formula & symmetry & case & functional & remark & result \\
\hline
HfZrSe$_2$Te$_2$ & Pm & isolated sheet, layer count 1 & PBE+D3(BJ) & - & cleavage energy E$_{cl}$ 0.47 J/m2 \\
Si$_6$C$_5$Ge & P1 & - & DFT (PBE) & - & lattice parameter a 3.171 Å; cell parameter along the b axis 5.319 Å; c 8.682 Å \\
Sc$_2$InGaN$_4$(010) surface & P2$_1$/m & 7.9 Å thick film & PET-MAD-S 1.6 (machine-learned potential) & - & surface energy per unit area 2.37 J/m2 \\
Ta$_2$NbIr & Fm$\bar{3}$m & neutral iridium-on-niobium antisite, 32-atom cell, chemical potentials of the pure elements & r2SCAN+rVV10 & doubtful: it includes the strain energy of another functional's geometry & E$_{form}$ 0.45 eV \\
Cs2Pb2I3ClBr2 & Fmmm & - & DFT (PBEsol) & doubtful: the cell and its end members may not have kept one structure & ΔE$_{mix}$ vs. P4/mmm CsPbCl$_2$Br and P4/mmm CsPbI$_2$Br 5.782 meV/atom \\
Ta$_3$MoCo$_2$ & Fmm2 & - & DFT (PBEsol) & - & lattice parameter a 4.873 Å; cell parameter along the b axis 8.594 Å; c 8.449 Å; density 14.20 g/cm³; mean nearest-neighbour distance 2.526 Å; minimum atomic pair distance r$_{min}$ 2.437 Å \\
Ba2N & R-3m & (11-20) surface, 3.9 Å film & DFT (PBEsol) & - & surface energy per unit area 0.23 J/m2 \\
ilmenite MgSnO$_3$(11$\bar{2}$0) surface & - & 5.3 Å thick film & DFT-LDA & doubtful: it includes the strain energy of another functional's geometry & surface energy per unit area 1.65 J/m2 \\